Simulation summary

Within BEEF-vdW on rev-vdW-DF2 geometries, an ordered monolayer of the phosphonic acid C6H2F5O3P (R-PO(OH)2 → RPO3H* + ½ H2, R = pentafluorophenyl) on bare Al(111) (3.63 molecules per nm², 2 per cell) (remark: not checked against measurements; a thicker slab binds a little more weakly) is found to have a reaction energy per molecule (from the uncoated surface and the gas, negative if favourable) of -2.57 eV.
An ordered monolayer of the phosphonic acid C8H19O3P (R-PO(OH)2 → RPO3H* + ½ H2, R = octyl) on unmodified nickel (111) (surface density 3.85 molecules per nm², 1 in each cell) was studied in optB88-vdW on rev-vdW-DF2 geometries (remark: not checked against measurements), where its reaction energy per molecule (from the uncoated surface and the gas, negative if favourable) equals -2.36 eV.